r2SCAN+rVV10 run on La8Mg2P3S6 (P2/m) finished: formation energy from the elements = -2.07 eV atom⁻¹
r²SCAN run on Li8TaNb7O24 (lithium tantalum niobium oxide) (R3) finished: formation energy from the elements = -2.81 eV atom⁻¹
r²SCAN run on BeGaBO4 (I212121) finished: formation energy from the elements = -2.42 eV atom⁻¹
r2SCAN+rVV10 run on PdPS (Pbcn) finished: formation energy from the elements = -0.51 eV atom⁻¹
r²SCAN run on Nb3N4 (niobium nitride) (Pm-3m) finished: formation energy from the elements = -1.08 eV atom⁻¹
r²SCAN run on CsNaCaI3Br (Pnma) finished: formation energy from the elements = -1.82 eV atom⁻¹
r²SCAN run on epsilon-TaN (P-62m) finished: formation energy from the elements = -1.36 eV atom⁻¹; vs experiment: TaN (hexagonal): formation enthalpy = -251 kJ/mol (298 K)
HSE06+D3 run on Cu2ZnSiTe4 (I-42m) finished: formation energy from the elements = -0.23 eV atom⁻¹